First-principles data

We ran HSE06 on rhombohedral Ni-Sn compound Ni$_{5}$Sn (space group No. 155) (remark: doubtful: the cells may be in different spin or electronic states, so their differences needn't come from the stated change) and found that its density of states within about 0.4 eV of the Fermi level is 0.423 states/eV per atom, its spin polarisation near the Fermi level is -35.90 % and its largest spin moment on one atom is 0.837 μB.
We ran MS1 on Ru substituting for Fe in hcp Fe (space group P63/mmc) (1 in 36) (remark: doubtful) and found that its density of states within about 0.4 eV of the Fermi level is 0.696 states/eV per atom, its net spin moment of the cell is 0.034 μB and its largest spin moment on one atom is 2.491 μB.
When Cd replacing Al (next to 1 Al, 10 Fe and 3 Ga) in trigonal Fe-Ga-Al compound Fe$_{7}$GaAl$_{4}$ (space group No. 164) (1 out of 12) is calculated with r2SCAN, the density of states within about 0.4 eV of the Fermi level is 0.516 states/eV per atom, the spin polarisation near the Fermi level is -39.36 %, the net spin moment of the cell is 51.27 μB and the largest spin moment on one atom is 2.723 μB.
We ran OFR2 on hexagonal Sc-Ag-Al compound ScAg$_{3}$Al$_{2}$ (space group No. 194) and found that its density of states within about 0.4 eV of the Fermi level is 0.441 states/eV per atom.
When vanadium(IV) oxide(R) is calculated with HSE06, the density of states within about 0.4 eV of the Fermi level is 0.028 states/eV per atom, the spin polarisation near the Fermi level is 99.92 % and the largest spin moment on one atom is 0.891 μB.
When B replacing S in B1 scandium monosulphide (1 out of 16) is calculated with HSE06, the density of states within about 0.4 eV of the Fermi level is 0.428 states/eV per atom.
We ran OFR2 on Ti3Mo3Ge2Si (space group P31m) and found that its density of states within about 0.4 eV of the Fermi level is 0.774 states/eV per atom.
We ran HSE06 on hexagonal ordered Hf$_{2}$Se$_{0.5}$S$_{0.5}$ (space group No. 187) and found that its density of states within about 0.4 eV of the Fermi level is 0.372 states/eV per atom.
We ran r2SCAN+SOC on a neutral Pd vacancy in CaPdAlSi2 (space group I-4m2) (45-atom cell) and found that its density of states within about 0.4 eV of the Fermi level is 0.207 states/eV per atom.
We ran rev-vdW-DF2 on orthorhombic Y$_{2}$Ir$_{3}$AuSi$_{4}$ (yttrium iridium gold silicide) (space group No. 21) and found that its density of states within about 0.4 eV of the Fermi level is 0.524 states/eV per atom.
When Mn replacing Ir (14-fold site) in rhombohedral Zr-Ir compound Zr$_{3}$Ir$_{4}$ (space group No. 148) (1 out of 16) is calculated with OFR2, the density of states within about 0.4 eV of the Fermi level is 0.631 states/eV per atom, the spin polarisation near the Fermi level is -1.62 %, the net spin moment of the cell is 4.828 μB and the largest spin moment on one atom is 3.942 μB.
We ran HSE06 on NaCl-type mercury polonide and found that its density of states within about 0.4 eV of the Fermi level is 0.478 states/eV per atom.
We ran BEEF-vdW on hexagonal V-Pd compound V$_{3}$Pd$_{4}$ (space group No. 191) and found that its density of states within about 0.4 eV of the Fermi level is 0.945 states/eV per atom.
When a neutral Cu vacancy in Ag5Cu (space group P4/mmm) (24-atom cell) is calculated with PBEsol, the density of states within about 0.4 eV of the Fermi level is 0.284 states/eV per atom.
When orthorhombic GaB$_{3}$P$_{4}$ (space group No. 38) is calculated with PBEsol, the density of states within about 0.4 eV of the Fermi level is 0.035 states/eV per atom, the shear modulus (Hill average) is 81.69 GPa, the Young's modulus (Hill average) is 201.2 GPa, the highest zone-centre vibration of the computed cell is 785.9 cm⁻¹, the energy of mixing from GaP and BP in the P42/mnm structure is 182.8 meV/atom and the Poisson's ratio (Hill average) is 0.231.
When neutral antisite Ti on the Al sublattice in cubic Ti-W-Mo-Al compound TiWMoAl (space group No. 216) (32-atom supercell) is calculated with HSE06, the density of states within about 0.4 eV of the Fermi level is 0.578 states/eV per atom.
We ran PBEsol on Ag replacing Cu in monoclinic MnCo$_{2}$CuN (manganese cobalt copper nitride) (space group No. 10) (1 out of 6) and found that its density of states within about 0.4 eV of the Fermi level is 0.924 states/eV per atom, its spin polarisation near the Fermi level is -23.77 %, its net spin moment of the cell is 25.67 μB and its largest spin moment on one atom is 2.301 μB.
We ran PBEsol on a neutral Sc vacancy (site 3 of 3) in orthorhombic Sc$_{5}$BiSe$_{4}$ (scandium bismuth selenide) (space group No. 71) (30-atom supercell) and found that its density of states within about 0.4 eV of the Fermi level is 0.518 states/eV per atom.
When a neutral Ca vacancy in tetragonal CaCu$_{2}$P$_{2}$ (calcium copper phosphide) (space group No. 139) (25-atom supercell) is calculated with N12, the density of states within about 0.4 eV of the Fermi level is 0.178 states/eV per atom.
When Ga replacing Al in trigonal Sr$_{3}$HfAl$_{2}$O$_{9}$ (strontium hafnium aluminum oxide) (space group No. 164) (25% Ga doping) is calculated with rev-vdW-DF2, the density of states within about 0.4 eV of the Fermi level is 0.606 states/eV per atom.
We ran PBEsol on a neutral Zr vacancy (next to 3 Si and 4 Zn) in Zr2ZnSi (space group Amm2) (28-atom cell) and found that its density of states within about 0.4 eV of the Fermi level is 0.716 states/eV per atom.
When Si substituting for Ge (site 3 of 3) in Y2Pt3AlGe4 (space group P-4m2) (1 in 16) is calculated with AM05, the density of states within about 0.4 eV of the Fermi level is 0.288 states/eV per atom.
When a substitutional In impurity in gold (Au) (1 out of 27) is calculated with r2SCAN+SOC (remark: doubtful), the density of states within about 0.4 eV of the Fermi level is 0.326 states/eV per atom.
We ran HISS on Co replacing Mn in orthorhombic manganese monoboride (MnB) (space group No. 63) (1 out of 12) and found that its density of states within about 0.4 eV of the Fermi level is 0.254 states/eV per atom, its spin polarisation near the Fermi level is -7.82 %, its net spin moment of the cell is 37.66 μB and its largest spin moment on one atom is 3.638 μB.
When Pb substituting for Al (site 1 of 2) in Ni9Al3C (space group P4/mmm) (8.33% Pb) is calculated with HSE06 (remark: doubtful: the average over energy may be far from the value at the Fermi level itself, and can even change the other way), the density of states within about 0.4 eV of the Fermi level is 0.357 states/eV per atom.
We ran r2SCAN on a neutral Si vacancy in orthorhombic Pd$_{5}$Si (palladium silicide) (space group No. 63) (36-atom supercell) and found that its density of states within about 0.4 eV of the Fermi level is 0.734 states/eV per atom.
When neutral antisite C on the N sublattice (site 1 of 2) in monoclinic Zr$_{4}$Nb$_{2}$C$_{3}$N$_{3}$ (space group No. 12) (36-atom supercell) is calculated with HSE06, the density of states within about 0.4 eV of the Fermi level is 0.219 states/eV per atom.
We ran r2SCAN+rVV10 on a neutral interstitial H atom in tetragonal Cu-Al compound CuAl$_{4}$ (space group No. 139) (25-atom supercell) (remark: doubtful: the k-mesh, or the interpolation on it, may be too coarse) and found that its density of states within about 0.4 eV of the Fermi level is 0.291 states/eV per atom.
When tetragonal Ag-Cu compound Ag$_{2}$Cu$_{3}$ (space group No. 84) is calculated with r2SCAN, the density of states within about 0.4 eV of the Fermi level is 0.274 states/eV per atom.
We ran PBEsol on monoclinic TaMo$_{7}$N$_{8}$ (tantalum molybdenum nitride) (space group No. 8) and found that its density of states within about 0.4 eV of the Fermi level is 0.424 states/eV per atom.
When Ag replacing Zn (site 3 of 3) in tetragonal Y-Au-Zn-Al compound Y$_{2}$Au$_{3}$Zn$_{4}$Al (space group No. 115) (1 out of 16) is calculated with HSE06, the density of states within about 0.4 eV of the Fermi level is 0.396 states/eV per atom.
We ran LDA on Zn substituting for Au in Pt2Au2Cu3 (space group P-1) (1 in 8) and found that its density of states within about 0.4 eV of the Fermi level is 0.419 states/eV per atom.